When the reaction O-H* + Hf(MeCp)2Me(OMe) → O-Hf(MeCp)2(OMe)* + CH4 (Hf(MeCp)2Me(OMe) = methoxo(methyl)bis(methylcyclopentadienyl)hafnium) on a-MoO3 surface (4.1 OH nm⁻²) representing the native oxide of molybdenum (supercell area of 1.46 nm²) is calculated with rev-vdW-DF2//r2SCAN+rVV10 (remark: r2SCAN+rVV10 missed its lab check on barriers; a lower, reacted state exists; an electron probably moves on adsorption; from a constrained structure, not a true saddle; one patch of a glass that a learned potential made), the reaction barrier from the adsorbed state is 0.74 eV.
When the reaction Ni(cyclo[C(CHCH3)CHCHCHCH])(EtCp)* → Ni(EtCp)* + cyclo[C(CHCH3)CHCHCHCH]* on Ni/Si-terminated NiSi(111) is calculated with harmonic transition-state theory on RPBE//rev-vdW-DF2 (remark: the barrier may be far too high, as the path may not begin at the reactant's lowest pose), the log10 kf(200 °C) in s⁻¹ is 13.0, the log10 kf(300 °C) in s⁻¹ is 13.1, the log10 kf(400 °C) in s⁻¹ is 13.1 and the 300 °C reverse rate constant per site at unit coverages, log10(k/s⁻¹) is -2.6.
When Co(C2H5)Cl* + H* -> CoCl* + C2H6* on Co (0001) is calculated with rev-vdW-DF2 (remark: this method puts whole depositions too far uphill), the reaction energy with each species adsorbed separately is 0.20 eV.
When MoO2Cl2 adsorbed on a full inhibitor layer of HCOOH (bound by HCOOH + OH* → CHO2* + H2O; 4.1 per nm²) on a-SiO2 (4.1 OH/nm²) (supercell area of 1.45 nm²) is calculated with transition-state theory on optB88-vdW//r2SCAN+rVV10 (remark: not checked against measurements; one patch of a glass that a learned potential made; the slab has a lower form; with estimated vibrations), the Arrhenius activation energy for molecular desorption (400 °C) is 0.83 eV, the common logarithm of k_des in s⁻¹ for the molecularly adsorbed species leaving intact at 250 °C is 8.4, the common logarithm of k_des in s⁻¹ for the molecularly adsorbed species leaving intact at 400 °C is 10.2 and the common logarithm of k_des in s⁻¹ for the molecularly adsorbed species leaving intact at 550 °C is 11.3.